TaIrRh [P63/mmc], (10-10) surface, 3.8 Å film / r²SCAN / D(E) averaged from about 0.2 eV below to about 0.2 eV above E_F: 0.777 states/eV per atom
MgInSnBi, (110) film, about 7 Å thick (on the ordered crystal's own axes), with Tl for the outermost In / HSE (remark: doubtful: this k-mesh is coarse for a metal) / work function: 3.95 eV
MnGa₂O₄ [C2/m, no. 12] / HISS (remark: not the ground state) / conduction-band effective mass: 0.32 m_0
Ba₅Pt₂In [Fmmm, no. 69], zinc incorporated on the indium sublattice (Zn_In), 1 in 4 / r²SCAN+SOC (remark: doubtful: it includes the strain energy of another functional's geometry) / ΔE_sub: 1.09 eV
Tl₂InWO₃F₃ [R3, no. 146] / r²SCAN / calculated density: 7.128 g cm⁻³ / mean NN distance: 2.149 angstrom / lattice parameter a: 6.211 angstrom / c-axis length: 17.00 angstrom / mean bond length at the Tl site for 6-fold coordination: 2.831 angstrom / mean bond length at the In site for 6-fold coordination: 2.734 angstrom
Pt₉Zn₂In [P4/mmm, no. 123], neutral zinc monovacancy (V_Zn), 24-atom cell, from the pure elements / optPBE-vdW (remark: doubtful: it includes the strain energy of another functional's geometry) / energy of formation: 1.81 eV
PtNiCu₂Al₆ [P3m1, no. 156], gallium incorporated on the aluminum sublattice (Ga_Al) (site 6 of 6), 1 in 24 / r²SCAN / lattice parameter a: 4.144 angstrom / c-axis length: 9.901 angstrom / average distance from the dopant site to its 11 nearest neighbors: 2.750 angstrom / atomic volume change ΔΩ/Ω_0: 0.024 %
TaMoS3Se [P-3m1], neutral S vacancy (site 1 of 3), 36-atom cell, from the pure elements / r²SCAN+SOC (remark: doubtful: it includes the strain energy of another functional's geometry) / energy of formation: 3.34 eV